Calculated properties

CH3OH* dissociation to CH2OH* and H* on the Mo(110) surface with 2.3 preadsorbed EtCp ligands per nm², slab cell with a surface area of 1.75 nm² / harmonic transition-state theory on RPBE//rev-vdW-DF2 (remark: any barrier to entering the layer is left out) / log10(reaction probability per collision from the gas) at 300 °C, site blocking by the layer ignored: -14.3
CH3CH(CH3)OH* → CH3CH(CH3)O* + H* on Ru(0001) precovered with 2.9 CH2CHCH2/nm², slab cell with a surface area of 1.02 nm² / harmonic transition-state theory on r2SCAN+rVV10//rev-vdW-DF2 (remark: the same calculation in rev-vdW-DF2 missed its lab check on clean surfaces' barriers; any barrier to entering the layer is left out; may be too fast, as any rise to the separated fragments isn't counted) / log10(reaction probability per collision from the gas) at 300 °C, site blocking by the layer ignored: -0.1